uncovered (110) face of molybdenum, surface Mo atom (bonded to 10 Mo, and to O of the adsorbate; level with the adsorbate-free surface's top heavy atom; one of 2 alike) beside reacted H2O (split into OH (on Mo) and H (on Mo)), coverage 0.89 per nm² by r2SCAN+rVV10 (remark: other products may be lower) → minimum bond distance r_min(Mo–Mo) 2.63 Å, length of the longest molybdenum–molybdenum bond 3.16 Å, length of the Mo-O bond to the adsorbed species 2.12 Å